DFT results

The initial uptake of Mo(CO)6 after the inhibitor methanesulfonic acid (100 Pa; a full layer wherever it stays) on adsorbate-free W(110) against non-crystalline Si₃N₄ with 4.3 NH₂ and 4.3 NH per square nanometre (10 Pa precursor partial pressure) was studied in transition-state theory on r2SCAN+rVV10 (no better than guessing on published processes) (remark: this method missed its lab check on sticking probabilities; first steps on ideal surfaces, not a film's selectivity; one patch of a glass that a learned potential made; the slab has a lower form; this approach missed its lab check on selectivity; uptake on Si3N4 may be too high; uptake on W(110) may be too low), where its log10 of the W(110)/Si₃N₄ uptake rate ratio at 150 °C equals -3.9 and its log10 of the W(110)/Si₃N₄ uptake rate ratio at 250 °C equals -3.7.